wurtzite GaN (space group P63mc), Ca on Ga's site next to Ca on Ga's site, charge -1, spin 1/2, about Cs symmetry, nucleus: Ga with 4 N at 1.93 to 1.95 Å, 4.66 Å from the atom with the most spin, mean of 2 alike / PBEsol on HSE06 geometries / ⁶⁹Ga quadrupole coupling constant: -3.14 MHz / Voronoi spin population of the atom: 0.003 electrons
β-Ga2O3 (space group C2/m), Ca on Ga's site next to Ge on Ga's site, charge +1, spin 1/2, on the Ga site with 4 O at a mean 1.84 Å and the Ga site with 6 O at a mean 2.00 Å, about C1 symmetry, nucleus: Ga with 4 O at 1.81 to 1.91 Å, 1.91 Å from the atom with the most spin / HSE06 / ⁶⁹Ga quadrupole coupling constant: 37.4 MHz / EFG asymmetry (V_xx − V_yy)/V_zz: 0.21 / Voronoi spin population of the atom: -0.005 electrons / N_s↑ − N_s↓ in the atom's PAW sphere: -0.004 electrons / site-projected net spin of p character (PAW sphere): -0.009 electrons / N_d↑ − N_d↓ in the atom's PAW sphere: 0.005 electrons